Simulation summary

Au2P3 in C2/m, #12, substitutional palladium impurity at the gold site (2-fold site), 1 in 12 / WC / calculated energy of the lowest unoccupied state relative to the highest occupied state: 0.000 eV
Mg4SiGe in P4/mmm, #123 / DFT (PBE) / calculated energy of the lowest unoccupied state relative to the highest occupied state: 0.060 eV
W3MoSSe7 in P3m1, #156, neutral tungsten vacancy (site 2 of 3), 36-atom cell / PBE+D3(BJ) / calculated energy of the lowest unoccupied state relative to the highest occupied state: 0.000 eV
kesterite Cu2ZnSnSe4 in I-4, In substituting for Sn, 1 in 4 / optB88-vdW / calculated energy of the lowest unoccupied state relative to the highest occupied state: 0.000 eV
BaAuInAs2 in P3m1, neutral Au-on-As antisite (3-fold site), 30-atom cell / DFT (PBEsol) / calculated energy of the lowest unoccupied state relative to the highest occupied state: 0.000 eV
Ga4Se3S in P3m1, #156, substitutional bismuth impurity at the selenium site (site 1 of 3), under +2% of biaxial strain in the (0001) plane, 1 in 12 / DFT-LDA / calculated energy of the lowest unoccupied state relative to the highest occupied state: 0.000 eV
KHgAs in P6_3/mmc, #194, substitutional indium impurity at the mercury site, 1 in 8 / RPBE / calculated energy of the lowest unoccupied state relative to the highest occupied state: 0.000 eV
In2AlP3 in P3m1, #156, neutral phosphorus vacancy (next to 3 Al and 1 In), 24-atom cell / DFT (PBE) (remark: doubtful: the moment doesn't fit the electron count, so bands are partly filled on this k-mesh) / calculated energy of the lowest unoccupied state relative to the highest occupied state: 0.000 eV